Computed values

Calculations on MgCdTe2 (space group P-4m2) with GGA-PBE (remark: without LO-TO splitting) yield a highest optical phonon frequency at Γ of 247 cm^-1.